HSE predicts that an O vacancy with added N near the interface of monoclinic HfO2(001) on amorphous SiO2 (0.2 Å from interface 1, on the monoclinic HfO2 side) (remark: one site in one model; a metastable level; includes a wider rearrangement of the stack; this method missed its lab check) has a transition level above valence band of monoclinic HfO2 (+1/0) of 3.02 eV.